Computed values

CF3COOH adsorbed on α-cristobalite SiO2(101) with 4.9 single silanols per nm², coverage 0.61 per nm², intact | RPBE-D3//r2SCAN+rVV10 (remark: the same calculation in r2SCAN+rVV10 missed its lab check) | adsorption energy E$_{ads}$ (negative = exothermic): -0.68 eV